Crystal	Symmetry	System	Functional	Remark	Energy ħω_pl of the lowest plasma resonance (highest-conductivity or mean polarisation) [eV]
rhombohedral K2MoGe2	R-3, No. 148	wavelength: 555, thickness: 200	r2SCAN, for the best-conducting or the mean polarisation	above a zero of ε1 at 0.61 eV that is too damped to count	11.77
pyrite-type PdAs2	-	-	r2SCAN, for the best-conducting or the mean polarisation	above a zero of ε1 at 0.29 eV that is too damped to count	20.06
hexagonal CaRh6P4	P-6m2, No. 187	wavelength: 633, thickness: 10	r2SCAN, for the best-conducting or the mean polarisation	-	22.12
BaZn5	P6/mmm	-	r2SCAN, for the best-conducting or the mean polarisation	-	10.85
ReO2F	P4/mmm	-	r2SCAN+rVV10, for the best-conducting or the mean polarisation	-	3.38
tetragonal CaCu2Si2	I4/mmm, No. 139	-	r2SCAN, for the best-conducting or the mean polarisation	-	14.86
orthorhombic YGa	Cmcm, No. 63	-	r2SCAN, for the best-conducting or the mean polarisation	above a zero of ε1 at 2.05 eV that is too damped to count	13.41
YCoC	P42/mmc	-	r2SCAN+rVV10, for the best-conducting or the mean polarisation	-	16.16
orthorhombic SrCuSn2	Cmcm, No. 63	-	r2SCAN, for the best-conducting or the mean polarisation	above a zero of ε1 at 2.63 eV that is too damped to count	12.05
cubic CaMgCd4	F-43m, No. 216	-	r2SCAN, for the best-conducting or the mean polarisation	-	8.78
SrCuSi	P-6m2	-	r2SCAN, for the best-conducting or the mean polarisation	above a zero of ε1 at 0.92 eV that is too damped to count	3.09
orthorhombic NaCa2As3	Cmcm, No. 63	-	r2SCAN+rVV10, for the best-conducting or the mean polarisation	above a zero of ε1 at 4.85 eV that is too damped to count	13.46